{"formula": "orthorhombic ScPoBr", "sg": "Pmmn", "case": "2D form, 1L", "xc": "HSEsol", "ionization energy [eV]": 5.05}
{"formula": "ScGeO", "case": "film, in (100) orientation,, approximately 7 Å thick, indexed in the ordered unit cell, with Lu on the outermost Sc sites", "xc": "HSE", "calculated bandgap energy [eV]": 0.00}
{"formula": "monoclinic Ti3Se3S2Te", "sg": "Cm", "xc": "r2SCAN+rVV10", "calculated bandgap energy [eV]": 0.00}
{"formula": "(010) orthorhombic ScRh6Ga5 surface", "sg": "Cmmm", "case": "thickness t = 6.4 Å", "xc": "GGA-PBEsol", "density of electronic states g(E) within roughly 0.2 eV on either side of the Fermi level [states/eV per atom]": 0.527}
{"formula": "Mo2Se3Te", "sg": "Imm2", "xc": "r2SCAN+rVV10", "E_f [eV per atom]": -0.62}
{"formula": "orthorhombic SrAl2Te4", "sg": "Cccm", "case": "Sb replacing Te (site 2 of 2), 1 of 24 replaced", "xc": "HSE", "calculated largest spacing between adjacent energy levels near the Fermi level [eV]": 1.013, "calculated energy of the lowest unoccupied state relative to the highest occupied state [eV]": 0.704, "net spin magnetisation per cell [μ_B]": 1, "highest spin moment of any atom [μ_B]": 0.326}
{"formula": "(110) tetragonal Mn2FePtNi2 surface", "sg": "P4mm", "case": "thickness t = 7.7 Å", "xc": "GGA-PBEsol", "surface energy per unit area [J/m²]": 2.24}
{"formula": "ScZrAl", "sg": "I4mm", "case": "(110) surface, 11.1 Å film", "xc": "r2SCAN+SOC", "work function φ [eV]": 3.62}